Computed values

Within r2SCAN, LiMg₃Zn in Cmcm, orthorhombic is found to have a bulk modulus B_0 of 43 GPa.